{"formula": "CuB2S4O16", "sg": "P-1", "xc": "r2SCAN", "n-type DOS effective mass [m0]": 19, "effective density of states in the conduction band at 300 K [per cm³]": 2.1e+21, "separation between the lowest conduction band and the next one of the same spin [eV]": 4.70, "spin splitting between the conduction band edges [eV]": 4.66, "effective mass of holes [m0]": 17, "density of states effective mass of holes [m0]": 8.9}
{"formula": "rubidium tantalum fluoride Rb₃TaF₇", "sg": "Cm, monoclinic", "xc": "r2SCAN", "n-type DOS effective mass [m0]": 21, "effective density of states in the conduction band at 300 K [per cm³]": 2.4e+21, "separation between the lowest conduction band and the next one of the same spin [eV]": 0.19, "spin splitting between the conduction band edges [eV]": 0.21, "effective mass of holes [m0]": 33, "density of states effective mass of holes [m0]": 14}
{"formula": "AgCoS₂O₈", "sg": "P-1, triclinic", "xc": "r²SCAN+U", "n-type DOS effective mass [m0]": 19, "effective density of states in the conduction band at 300 K [per cm³]": 2.1e+21, "separation between the lowest conduction band and the next one of the same spin [eV]": 0.19, "effective mass of holes [m0]": 7.4, "density of states effective mass of holes [m0]": 14, "hole effective density of states (Nv) at 300 K [per cm³]": 1.3e+21}
{"formula": "C8H8ClCuN2", "sg": "P-1", "xc": "r²SCAN+rVV10", "n-type DOS effective mass [m0]": 10, "effective density of states in the conduction band at 300 K [per cm³]": 8.3e+20, "energy separation between the two lowest conduction bands [eV]": 0.00, "effective mass of holes [m0]": 3.7, "density of states effective mass of holes [m0]": 8.4, "hole effective density of states (Nv) at 300 K [per cm³]": 6.1e+20}
{"formula": "praseodymium plutonium nitride Pr₂PuN₄", "sg": "Pbam, orthorhombic", "xc": "r2SCAN", "n-type DOS effective mass [m0]": 5.5, "effective density of states in the conduction band at 300 K [per cm³]": 3.2e+20, "separation between the lowest conduction band and the next one of the same spin [eV]": 0.00, "effective mass of holes [m0]": 10, "density of states effective mass of holes [m0]": 16, "hole effective density of states (Nv) at 300 K [per cm³]": 1.6e+21}
{"formula": "Ba2TeSe", "sg": "R-3m", "xc": "r²SCAN+rVV10", "n-type DOS effective mass [m0]": 1.0, "effective density of states in the conduction band at 300 K [per cm³]": 2.5e+19, "energy separation between the two lowest conduction bands [eV]": 2.46, "effective mass of holes [m0]": 0.78, "density of states effective mass of holes [m0]": 1.3, "hole effective density of states (Nv) at 300 K [per cm³]": 3.8e+19}
{"formula": "sodium calcium neptunium fluoride Na₂CaNpF₈", "sg": "I-4m2, tetragonal", "xc": "r2SCAN", "n-type DOS effective mass [m0]": 33, "effective density of states in the conduction band at 300 K [per cm³]": 4.7e+21, "separation between the lowest conduction band and the next one of the same spin [eV]": 0.00, "spin splitting between the conduction band edges [eV]": 0.98, "density of states effective mass of holes [m0]": 34, "hole effective density of states (Nv) at 300 K [per cm³]": 4.9e+21}
{"formula": "sodium silver lead fluoride NaAgPbF₆", "sg": "P4₂nm, tetragonal", "xc": "r2SCAN", "n-type DOS effective mass [m0]": 0.72, "effective density of states in the conduction band at 300 K [per cm³]": 1.5e+19, "energy separation between the two lowest conduction bands [eV]": 0.65, "effective mass of holes [m0]": 3.7, "density of states effective mass of holes [m0]": 19, "hole effective density of states (Nv) at 300 K [per cm³]": 2.1e+21}
{"formula": "C₁₂H₁₀BiBr₃N₂", "sg": "P-1, triclinic", "xc": "r²SCAN+rVV10", "n-type DOS effective mass [m0]": 4.9, "effective density of states in the conduction band at 300 K [per cm³]": 2.7e+20, "energy separation between the two lowest conduction bands [eV]": 0.10, "effective mass of holes [m0]": 3.9, "density of states effective mass of holes [m0]": 3.8, "hole effective density of states (Nv) at 300 K [per cm³]": 1.9e+20}
{"formula": "rubidium manganese chloride Rb₃MnCl₅", "sg": "I4/mcm, tetragonal", "xc": "r²SCAN+U+rVV10", "n-type DOS effective mass [m0]": 5.6, "effective density of states in the conduction band at 300 K [per cm³]": 3.3e+20, "separation between the lowest conduction band and the next one of the same spin [eV]": 0.02, "effective mass of holes [m0]": 15, "density of states effective mass of holes [m0]": 15, "hole effective density of states (Nv) at 300 K [per cm³]": 1.4e+21}
{"formula": "lithium barium thulium telluride LiBaTmTe₃", "sg": "Cmcm, orthorhombic", "xc": "r²SCAN+rVV10", "n-type DOS effective mass [m0]": 0.46, "effective density of states in the conduction band at 300 K [per cm³]": 7.9e+18, "energy separation between the two lowest conduction bands [eV]": 0.51, "effective mass of holes [m0]": 0.51, "density of states effective mass of holes [m0]": 0.62, "hole effective density of states (Nv) at 300 K [per cm³]": 1.2e+19}
{"formula": "Al₂CaSiO₆", "sg": "C2/c, monoclinic", "xc": "r2SCAN", "n-type DOS effective mass [m0]": 0.48, "effective density of states in the conduction band at 300 K [per cm³]": 8.4e+18, "energy separation between the two lowest conduction bands [eV]": 2.22, "effective mass of holes [m0]": 3.5, "density of states effective mass of holes [m0]": 3.7, "hole effective density of states (Nv) at 300 K [per cm³]": 1.8e+20}
{"formula": "jeppeite (Ti₆K₂O₁₃)", "xc": "r2SCAN", "n-type DOS effective mass [m0]": 10, "effective density of states in the conduction band at 300 K [per cm³]": 7.9e+20, "energy separation between the two lowest conduction bands [eV]": 0.01, "effective mass of holes [m0]": 9.1, "density of states effective mass of holes [m0]": 13, "hole effective density of states (Nv) at 300 K [per cm³]": 1.1e+21}
{"formula": "RuP3O9", "sg": "P-1", "xc": "r2SCAN", "n-type DOS effective mass [m0]": 14, "effective density of states in the conduction band at 300 K [per cm³]": 1.3e+21, "separation between the lowest conduction band and the next one of the same spin [eV]": 1.48, "spin splitting between the conduction band edges [eV]": 0.03, "effective mass of holes [m0]": 14, "density of states effective mass of holes [m0]": 8.7}
{"formula": "Sr₂BaSi₃O₉", "sg": "P-1, triclinic", "xc": "r2SCAN", "n-type DOS effective mass [m0]": 0.45, "effective density of states in the conduction band at 300 K [per cm³]": 7.6e+18, "energy separation between the two lowest conduction bands [eV]": 1.04, "effective mass of holes [m0]": 3.4, "density of states effective mass of holes [m0]": 7.6, "hole effective density of states (Nv) at 300 K [per cm³]": 5.2e+20}
{"formula": "cesium iron fluoride Cs₄Fe₃F₁₀", "sg": "Cmce, orthorhombic", "xc": "r²SCAN+U", "n-type DOS effective mass [m0]": 13, "effective density of states in the conduction band at 300 K [per cm³]": 1.2e+21, "separation between the lowest conduction band and the next one of the same spin [eV]": 0.21, "density of states effective mass of holes [m0]": 30, "hole effective density of states (Nv) at 300 K [per cm³]": 4.2e+21, "VB1–VB2 splitting in the spin channel of the VBM [eV]": 0.02}